{"compound": "Li4PdSn", "space_group": "Cmcm", "method": "HSE06 hybrid DFT", "calculated E_gap [eV]": 0.00}
{"compound": "PaSe6Tl3V2", "space_group": "C2/m", "method": "HSE06 hybrid DFT", "calculated E_gap [eV]": 1.37}
{"compound": "ordered AuGa0.5Al0.5", "space_group": "P2_1/c", "method": "r2SCAN meta-GGA", "calculated E_gap [eV]": 0.00}
{"compound": "Mn3Ni2RhAs3", "space_group": "Amm2", "method": "r2SCAN meta-GGA", "calculated E_gap [eV]": 0.00}
{"compound": "MgPuF6", "space_group": "Fm-3m", "method": "HSE06 hybrid DFT", "calculated E_gap [eV]": 3.86}
{"compound": "CoHf2Rh", "space_group": "Fm-3m", "method": "r2SCAN meta-GGA", "calculated E_gap [eV]": 0.00}
{"compound": "Ag2O5S2Sc2Sr3", "space_group": "I4/mmm", "method": "HSE06 hybrid DFT", "calculated E_gap [eV]": 2.52}
{"compound": "Pu3Rb4S8Zr", "space_group": "R-3m", "method": "HSE06 hybrid DFT", "calculated E_gap [eV]": 0.00}
{"compound": "LaRh6SbSi3", "space_group": "P-6m2", "method": "HSE06 hybrid DFT", "calculated E_gap [eV]": 0.00}
{"compound": "Pt2Y2Zn", "space_group": "Immm", "method": "r2SCAN meta-GGA", "calculated E_gap [eV]": 0.00}
{"compound": "Cd2MgS3", "space_group": "Imm2", "method": "HSE06 hybrid DFT", "calculated E_gap [eV]": 2.78}
{"compound": "fluorite CaF2", "method": "HSE06 hybrid DFT", "calculated E_gap [eV]": 9.45, "expt.": "band gap 12.2 eV"}
{"compound": "perovskite KMgF3", "space_group": "Pm-3m", "method": "HSE06 hybrid DFT", "calculated E_gap [eV]": 9.61}
{"compound": "Mg2NiAuN", "space_group": "P4/mmm", "method": "r2SCAN meta-GGA", "calculated E_gap [eV]": 0.00}
{"compound": "Ge2IrPuRh", "space_group": "I-4m2", "method": "r2SCAN meta-GGA", "calculated E_gap [eV]": 0.00}
{"compound": "CoFeSi2Zr", "space_group": "I-4m2", "method": "r2SCAN meta-GGA", "calculated E_gap [eV]": 0.00}
{"compound": "H9Si3N", "space_group": "P-1", "method": "HSE06 hybrid DFT", "calculated E_gap [eV]": 5.24}
{"compound": "Ba2Pt6SbSn", "space_group": "C2/m", "method": "r2SCAN meta-GGA", "calculated E_gap [eV]": 0.00}
{"compound": "CoMnRh6", "space_group": "P4/mmm", "method": "HSE06 hybrid DFT", "calculated E_gap [eV]": 0.00}
{"compound": "BiLa3Te3", "space_group": "R-3", "method": "HSE06 hybrid DFT", "calculated E_gap [eV]": 0.86}
{"compound": "Ce3LiS4", "space_group": "Pm-3m", "method": "HSE06 hybrid DFT", "calculated E_gap [eV]": 0.00}
{"compound": "CuMo2O8Sb", "space_group": "C2/c", "method": "HSE06 hybrid DFT", "calculated E_gap [eV]": 1.53}
{"compound": "Cs2K2O6RbRe", "space_group": "C2/m", "method": "r2SCAN meta-GGA", "calculated E_gap [eV]": 2.64}
{"compound": "spinel Cr2Se4Zn", "method": "HSE06 hybrid DFT", "calculated E_gap [eV]": 1.17, "expt.": "optical gap 1.3 eV (spinel, 298 K)"}